KNbWO6 [Ima2] by DFT-r2SCAN → atomic volume 16 Å3/atom
In4GeSb2Te [I-42m] by r²SCAN+rVV10 → atomic volume 34 Å3/atom
FeRh3Sb8 [P2/m] by DFT-r2SCAN → atomic volume 22 Å3/atom
Co3GaC [Pm-3m] by DFT-r2SCAN → atomic volume 10 Å3/atom
SrRh2SnSb [P4/nmm] by DFT-r2SCAN → atomic volume 22 Å3/atom
Mg4CdSe5 [R3m] by r²SCAN+rVV10 → atomic volume 26 Å3/atom
CdAu2SnSe4 [I-42m] by r²SCAN+rVV10 → atomic volume 27 Å3/atom
Hf3SnO8 [P2] by r²SCAN+rVV10 → atomic volume 12 Å3/atom
CaZn4S5 [P3m1] by DFT-r2SCAN → atomic volume 22 Å3/atom
Sr23Hf4TiO32 [Cmmm] by r²SCAN0 → atomic volume 17 Å3/atom
Ca2Bi2Se5 [P-3m1] by HSE06+D3 → atomic volume 26 Å3/atom
orthorhombic CaVO3 by DFT-PBEsol → atomic volume 10 Å3/atom
ZrP2O6F2 [P-3m1] by DFT-r2SCAN → atomic volume 14 Å3/atom
AgCu8Hg4Si3Te8Se8 [C2] by r²SCAN+rVV10 → atomic volume 25 Å3/atom
Ta7Nb8C16Bi [P-1] by DFT-r2SCAN → atomic volume 12 Å3/atom
Ag2Hf(PO4)2 [P-3], non-spin-polarized by r²SCANh → atomic volume 14 Å3/atom